DFT results

[transition-state theory on r²SCAN+rVV10 (no better than guessing on published processes)] bare Cu(111) versus amorphous SiO2 with 4.1 OH per nm², initial uptake of HfCl4 after the inhibitor butyl(dimethylamino)dimethylsilane (100 Pa; a layer with a one-molecule gap in each cell wherever it stays), precursor at 10 Pa (remark: this method missed its lab check on sticking probabilities; first steps on ideal surfaces, not a film's selectivity; one patch of a glass that a learned potential made; the slab has a lower form; this approach missed its lab check on selectivity; uptake on Cu(111) is rough; uptake on SiO2 may be too high): log10 of the uptake rate on Cu(111) over that on SiO2 (150 °C) = 0.5